Q: What does r²SCAN+rVV10 give for TiCo7Al8 (I4/mmm) (dopants close together)?
A: The density of states within about 0.4 eV of the Fermi level is 0.560 states/eV per atom.